[GGA-PBE] Er2Ir6B (space group Fm-3m) (remark: 4f moments left out): net spin moment = 0.00 μ_B/atom
[r²SCAN] Ba2CaZr2O7 (space group Cc): net spin moment = 0.00 μ_B/atom
[r2SCAN+rVV10] LaAlCl (space group P-3m1): cell volume per atom = 28.1 A^3/atom
[r²SCAN] TiTa4As3P2 (space group P63/mmc): theoretical electronic band gap = 0.00 eV
[r²SCAN] Tl2PtS2 (space group Pbam): formation energy from the elements = -0.46 eV atom⁻¹
[HSE] LiAgO (space group I4/mmm): theoretical electronic band gap = 2.39 eV
[r²SCAN] YSbTe (space group Pnma): formation energy from the elements = -1.25 eV atom⁻¹
[r²SCAN] Li3TiAg4 (space group P4/nmm): cell volume per atom = 16.5 A^3/atom
[GGA-PBE] KMgAs (space group P4/nmm): theoretical direct band gap = 1.16 eV
[HSE] InGa4BiSb4 (space group I-4): theoretical electronic band gap = 0.30 eV
[r²SCAN] (211)-oriented ScNi surface (space group Pm-3m), spin polarization neglected: E_vac − EF = 3.30 eV
[r2SCAN+rVV10] TlS (space group C2): net spin moment = 0.00 μ_B/atom